Simulation summary

With r²SCAN+rVV10, we obtain for the reaction PhNMe2 → C8H10N* + H* (by C-H scission; PhNMe2 = N,N-dimethylaniline) on clean (111) surface of copper (slab cell with a surface area of 0.88 nm²) (remark: not checked against measurements) a reaction energy (from the separated reactants to the adsorbed products, with the surface annealed) of -0.76 eV.
With transition-state theory on r²SCAN+rVV10, we obtain for the reaction AlMe3 → AlMe2* + Me* (AlMe3 = trimethylaluminium) at a full inhibitor layer of aniline (bound by aniline + OH* → C6H6N* + H2O; 4.5 per nm²) on non-crystalline Al2O3 with 7.2 surface OH groups per square nanometer (1.11 nm² periodic slab, gas held at 10 Pa) (remark: not checked against measurements; from a constrained structure, not a true saddle; one patch of a glass that a learned potential made; the slab has a lower form; with estimated vibrations) a log10 of the prefactor of the reaction from the adsorbed state in s⁻¹ (250 °C) of 14.0 and a log10 of the rate constant of the reaction from the adsorbed state in s⁻¹ (250 °C) of -5.5.
With LAK on r²SCAN geometries, we obtain for a Ga atom (bonded to 4 O; 3.00 Å from the defect) at interstitial H (charge -1; as H on metal; nearest metals In at 1.8 Å, In at 2.0 Å, In at 2.9 Å, In at 3.0 Å and Ga at 3.0 Å) in amorphous In-Ga-Zn oxide (In:Ga:Zn = 4:1:1) (remark: such values missed their lab check; a learned potential made the glass; usually not the lowest form at this charge) a quadrupole coupling C_Q of ⁷¹Ga of 16.8 MHz.
With B3LYP-D4/C-PCM, we obtain for the first transition state in the aqueous cleavage of the Ge-N bond of Ge(OH)3-NHGeH3 (a cluster model of germanium oxynitride) by HF with H3O⁺ (3 further explicit waters, etchant at 1 mol/L, its parts already together, associative path; at this point: Ge-F forms and H transfer) a Ge-N distance (bond to the leaving group) of 1.950 Å, a magnitude of the imaginary frequency of 130 cm-1, a Ge-F distance (forming bond) of 2.423 Å and an angle between the forming bond and the bond to the leaving group of 172 degrees.
Calculations on the first transition state in the aqueous cleavage of the Si-O bond of Si(OSi(OH)3)2(OH)-OSi(OH)3 (a cluster model of SiO2) by OH⁻ (3 further explicit waters, etchant at 1 mol/L, associative path; at this point: Si-O forms) with B3LYP-D4/C-PCM yield a Si-O distance (bond to the leaving group) of 1.639 Å, a magnitude of the imaginary frequency of 114 cm-1, a Si-O distance (forming bond) of 2.269 Å and an angle between the forming bond and the bond to the leaving group of 81 degrees.
With HISS, we obtain for boron replacing silicon next to a hydrogen interstitial defect (B_Si–H_i) in low quartz (SiO2) (μ_tot(q = -1) = 1 μB, μ_tot(q = -2) = 0 μB) (remark: one charge is never the lowest (negative U); it has rearranged away from the named sites; the pair isn't bound at some charges) a mass-weighted displacement ΔQ between the charge states (-1/-2) of 4.54 amu^½ Å and a largest displacement of an atom between the charge states (-1/-2) of 0.61 Å.
Calculations on HCOOH adsorbed on W(110) with optB88-vdW//rev-vdW-DF2 (remark: the same calculation in rev-vdW-DF2 missed its lab check) yield an adsorption energy (negative if bound) of -1.81 eV and a formation energy (against H2O(g), CH4(g) and H2(g)) of 0.09 eV.
With r²SCAN + T-matrix and Boltzmann transport, we obtain for a tantalum interstitial defect (Ta_i) in w-AlN (charge state +5, free-carrier scattering neglected, defect concentration 1 × 10²⁰ cm⁻³, T = 300 K, RTA) (remark: this method missed its lab check on dopants that give free carriers; the defect's scattering is probably a little low) a phonon frequency (below which 50% of the heat is carried) of 4.2 THz and a phonon mean free path (below which 50% of the heat is carried) of 92 nm.